Calculated properties

OH-terminated α-cristobalite SiO2(101) with 4.9 single Si-OH groups per nm², band of the O-H stretch of hydrogen-bonded OH bonded to Si (one mode per cell) at the reacting site after the step Hf-O-H* + Ti(OMe)4 → Hf-O-Ti(OMe)3* + MeOH (earlier: HfCl4 binds at O-H and loses Cl as HCl, then H2O replaces the grafted group's Cl with OH, releasing HCl (three times)), 1.6 nm² supercell
functional: r²SCAN+rVV10
remark: not checked against measurements; the product may have lower forms
out-of-plane IR intensity per cell: 370 km/mol